Computed values

formula & space group & system & functional & remark & result & observed \\
\hline
YAu2Al2 intermetallic & I4/mmm, #139 & - & DFT-LDA & - & DOS within ~0.2 eV of EF 0.524 states/eV per atom & - \\
PdCo2Pt5Ni2 intermetallic & P2/m, #10 & +2% [100] uniaxial strain & HSE06 hybrid DFT & - & DOS within ~0.2 eV of EF 0.293 states/eV per atom; spin polarisation near the Fermi level -7.88 %; maximum site-projected spin moment 2.480 Bohr magnetons; total energy per atom referenced to zero strain 3.806 meV/atom; stress along the uniaxial loading direction (positive for tension) 4.206 GPa & - \\
L10 MnRh & P4/mmm, #123 & lattice parameters set to VRh values & PBEsol+SOC & - & DOS within ~0.2 eV of EF 1.473 states/eV per atom; maximum site-projected spin moment 2.858 Bohr magnetons; largest absolute orbital contribution to an atom's magnetic moment 0.027 Bohr magnetons & unstrained MnRh (tetragonal CuAu (L1_0) type, P4/mmm): ordered moment 2.3 μB (for Mn, 77 K, neutron diffraction) \\
NbRh2Co intermetallic & P4/mmm, #123 & - & GGA-PBEsol & - & DOS within ~0.2 eV of EF 0.700 states/eV per atom; average Fermi velocity 4.051 10⁵ m/s; G_VRH 154.3 GPa; isotropic Young's modulus in the Voigt–Reuss–Hill (VRH) scheme 389.7 GPa; elastic modulus C11 422.2 GPa; elastic modulus C12 193.8 GPa & - \\
Zr2Ag2In3Sn & Fmmm & - & GGA-PBEsol & - & DOS within ~0.2 eV of EF 0.356 states/eV per atom & - \\
scandium nitride (Sc2N) & P63mc, #186 & - & DFT-LDA & - & DOS within ~0.2 eV of EF 0.842 states/eV per atom & - \\
Mn3Sn intermetallic & Fm-3m, #225 & -1.5% [001] uniaxial strain & GGA-PBEsol & not the ground state & DOS within ~0.2 eV of EF 1.260 states/eV per atom; average Fermi velocity 1.492 10⁵ m/s; spin polarisation near the Fermi level 23.45 %; maximum site-projected spin moment 2.547 Bohr magnetons; MAE per atom (> 0 for easy axis) -0.064 meV/atom; K_MCA (> 0 for an easy axis) -0.754 MJ/m³ & unstrained Mn3Sn (phase not stated): ordered moment 3 μB (for Mn, approximate, non-collinear 120 degree order) \\
Zr2AgNiCu2In2 & P-4m2, #115 & - & DFT-LDA & - & DOS within ~0.2 eV of EF 0.262 states/eV per atom & - \\